| formula | system | functional | remark | result |
|---|---|---|---|---|
| transfer of one chlorine atom from SiHCl3* to the surface, leaving SiHCl2*, on CoSi(100) (Co/Si-terminated, 3.4 preadsorbed CO/nm²) | lateral cell area: 1.17 nm² | rev-vdW-DF2 | not checked against measurements; an adsorbed state may be short-lived | energy of reaction with all species adsorbed separately -0.41 eV |
| amorphous Ta2O5 with an areal OH density of 4.7 groups/nm² | reaction O-H* + O-AlMeCl* → (O)2AlCl* + CH4 (later ligand exchange; following O-H* + AlMe2Cl → O-AlMeCl* + CH4; the grafted Al is bonded to one O and two OH of the surface), lateral cell area of 1.27 nm² | r2SCAN+rVV10 | not checked against measurements; one patch of a glass that a learned potential made | reaction energy including product desorption -0.24 eV; best-site reaction energy, products separated -0.49 eV; reaction energy to the adsorbed products, before desorption -0.45 eV; desorption energy of the gaseous product 0.21 eV |
| dissociation of surface-bound SiI3N(C(CH3)(NCH3))(CH3) into surface-bound N,N'-dimethylacetamidinate (Me-amd) and SiI3 on Ni/Si-terminated NiSi(010) (axes b < a < c) | Me-amd: N,N'-dimethylacetamidinate | optB88-vdW//rev-vdW-DF2 | not checked against measurements; a lower, chelated state may have been missed; an adsorbate has partly split | energy of reaction with all species adsorbed separately -1.68 eV |
| the reaction cyclo[CCCH2CHCCHCHCH]* + O* → cyclo[CCCHCHCCHCHCH]* + OH* on Rh(100) | - | r2SCAN+rVV10//rev-vdW-DF2 | not checked against measurements | energy of reaction with all species adsorbed separately 0.01 eV |
| elementary step N(CH3)3* → CH3N(CH2)CH3* + H* on the Al/Cu-terminated θ-CuAl2(101) surface | - | r2SCAN+rVV10//rev-vdW-DF2 | not checked against measurements | energy of reaction with all species adsorbed separately 0.23 eV |
| SiH4* dissociating into SiH3* and H* on Ru/Si-terminated RuSi (CsCl type) (110) precovered with 6.2 CO per square nanometre | lateral cell area: 0.97 nm² | optB88-vdW//rev-vdW-DF2 | not checked against measurements; it may split as it lands | energy of reaction with all species adsorbed separately -0.28 eV |
| c-C5H5(a) → c-[CCHCHCHCH](a) + H(a) on Mo5Si3(110) (Si-terminated) | - | rev-vdW-DF2 | not checked against measurements | energy of reaction with all species adsorbed separately -0.32 eV |
| Cu–ring bond cleavage in adsorbed Cu(cyclo[CCHCHCHCH]) on Cu(111), giving Cu* and cyclo[CCHCHCHCH]* | - | rev-vdW-DF2 | this method puts whole depositions too far uphill; an adsorbate's ring lies on the surface, and has nearly left its metal | energy of reaction with all species adsorbed separately 0.62 eV |
| a-Si:H supercell of composition H12Si108 (hydrogen atomic fraction 10%) | reaction Si-Si + HBr → Si-Br + H-Si of one molecule with one Si-Si bond, at one 2.43 Å bond picked for a low product, with the attacked Si bonded to 4 Si, and the leaving Si to 4 Si at angles of 62°, 91° and 119° to the bond | rev-vdW-DF2 on r2SCAN+rVV10 geometries | the same calculation in r2SCAN+rVV10 missed its lab check on reaction energies; a learned potential made the glass; some cells of the glass have a lower form; the molecule falls apart with no barrier | E(product) − E(empty glass) − E(free molecule) -1.55 eV |
| the reaction CH3NH* → CH3* + NH* on Al-terminated D023-ZrAl3(110) | - | r2SCAN+rVV10//rev-vdW-DF2 | not checked against measurements | energy of reaction with all species adsorbed separately -0.17 eV |
| dissociation of adsorbed CH3C(CH3)NCHCH into adsorbed CH3CCH3 and CHCHN on the Al-terminated NiAl(100) surface | - | r2SCAN+rVV10//rev-vdW-DF2 | not checked against measurements | energy of reaction with all species adsorbed separately -0.83 eV |
| hydroxylated cubic bixbyite Y2O3(111) with 3.1 bridging OH groups per nm² | reaction O-H* + O-Y(C5H5)2* → (O)2Y(C5H5)* + CpH (later ligand exchange; following O-H* + YCp3 → O-Y(C5H5)2* + CpH; the grafted Y is bonded to one O and one OH of the surface), lateral cell area of 1.94 nm² | rev-vdW-DF2//r2SCAN+rVV10 | not checked against measurements | reaction energy including product desorption 1.30 eV; best-site reaction energy, products separated 1.19 eV; reaction energy to the adsorbed products, before desorption 1.49 eV |
| SiO2(101) surface (α-cristobalite) bearing 4.9 OH/nm² as single silanols | reaction O-WCl4* + N2H4 → O-WCl3(NHNH2)* + HCl (co-reactant's ligand exchange; following O-H* + WCl5 → O-WCl4* + HCl; the grafted W is bonded to one O and one OH of the surface), lateral cell area of 1.63 nm² | rev-vdW-DF2//r2SCAN+rVV10 | not checked against measurements; other bonds change too | reaction energy with both reactants and products at infinite separation 0.01 eV; pre-desorption reaction energy, from separated reactants to adsorbed products -0.63 eV; desorption energy of the gaseous product 0.64 eV |
| hydrogen-passivated (2×1) reconstruction of the germanium (001) surface, outside the reaction site | reaction BCl2* + H* → BCl* + HCl(g) (elimination from an adsorbed fragment; the group's Cl leaves with the other site's H, and its B atom bonds to that site) at the two atoms of one dimer (Ge-BCl2 and Ge-H), lateral cell area of 2.56 nm² | ωB97M-V//r2SCAN+rVV10 | not checked against measurements; other bonds change too | reaction energy including product desorption 2.68 eV; reaction energy to the adsorbed products, before desorption 2.45 eV; desorption energy of the gaseous product 0.22 eV |
| hydroxylated α-Al2O3(0001) with 15.3 bridging OH/nm² | reaction O-H* + O-SiH3* → (O)2SiH2* + H2 (later ligand exchange; following O-H* + SiH3(NiPr2) → O-SiH3* + HNiPr2; the grafted Si is bonded to one O of the surface), lateral cell area of 1.37 nm² | r2SCAN+rVV10 | not checked against measurements | best-site reaction energy, products separated -0.32 eV |
| reaction SiH3Cl* → SiH3* + Cl* on Si-terminated NbSi2(10-12) precovered with 7.8 CH3O per nm² | lateral cell area: 1.53 nm² | r2SCAN+rVV10//rev-vdW-DF2 | not checked against measurements; the surface itself rearranges; an adsorbed state may be short-lived; it may split as it lands; the layer rearranges into a higher form than its reference, and a lower one may exist | energy of reaction with all species adsorbed separately 0.37 eV |
| reaction AlI* + H* → Al* + HI* on Al/Cu-terminated η2-CuAl(001) (axes b < c < a) | - | r2SCAN+rVV10//rev-vdW-DF2 | this method puts whole depositions too far uphill | energy of reaction with all species adsorbed separately 1.70 eV |
| otherwise H-terminated Ge(110) | reaction Br* + H* → HBr(g) (recombinative desorption) at two top atoms that face each other across a trough (Ge-Br and Sn-H), lateral cell area of 1.36 nm² | r2SCAN+rVV10 | not checked against measurements | reaction energy including product desorption 2.21 eV; reaction energy to the adsorbed products, before desorption 1.99 eV; desorption energy of the gaseous product 0.23 eV |
| Al3O3N glass | reaction Al-N + NH3 → Al-NH2 + H-N of one molecule with one Al-N bond, one representative site: d(Al–N) = 1.92 Å, attacked Al neighbors 2 O + 2 N, leaving N neighbors 4 Al, ∠Al–N–Al = 100°, 101°, 113° from this bond | r2SCAN on r2SCAN+rVV10 geometries | the same calculation in r2SCAN+rVV10 missed its lab check on reaction energies; a learned potential made the glass; other bonds change too; the search is unsure in glasses with a metal; includes a lasting rearrangement of the glass | E(product) − E(empty glass) − E(free molecule) 1.99 eV |
| pristine MgO(100) surface | ligand transfer O* + SOBr2 → O-SOBr* + Br*, which hands Br to a top Mg atom (originally bonded to 5 O), A = 1.41 nm² per surface cell | RPBE//r2SCAN+rVV10 | not checked against measurements; the ligand ends on another atom | reaction energy ΔEr from the isolated reactants to the product -0.23 eV |
| fluorine-terminated silicon (110) with one Si-F bond per top-layer atom | etch step H(g) → H (on the site's own Si), with none of the surface's bonds parted (the first reaction of H• near the Si-Si chain bond of (*Si)(*SiF)2SiF), 1.25 nm² slab model | HSE06-D3(BJ)//r2SCAN+rVV10 with a ωB97M-V cluster correction | not checked against measurements | energy of the product state with respect to the non-interacting reactants -0.42 eV |
| amorphous hydrogenated silicon carbide (a-SiC:H) containing 42 at.% hydrogen (Si40C44H60 model) | reaction Si-Si + CH3OH → Si-OCH3 + H-Si of one molecule with one Si-Si bond, at one 2.4 Å Si–Si bond chosen for both a low-energy transition state and a low-energy product, with the attacked Si bonded to 3 C and 1 Si and the leaving Si bonded to 3 C and 1 Si at 96°, 101° and 118° to the bond | rev-vdW-DF2 on r2SCAN+rVV10 geometries | the same calculation in r2SCAN+rVV10 missed its lab check on reaction energies; the glass is a bond-switching model | E(product) − E(empty glass) − E(free molecule) -0.12 eV |
| surface reaction CHCHCHCHCHO* + O* ⟶ CHCHCHCHCO* + OH* on the Pt(111) slab | - | RPBE//rev-vdW-DF2 | not checked against measurements | energy of reaction with all species adsorbed separately -0.48 eV |
| unpassivated Al(111) surface | reaction Cl* + SiH3* → SiH3Cl (ligand's removal by a reducing agent's fragment; following SiH3Cl → SiH3* + Cl*; the grafted Si is bonded to one Al of the surface), lateral cell area of 1.10 nm² | r2SCAN+rVV10 | not checked against measurements | reaction energy including product desorption 0.66 eV |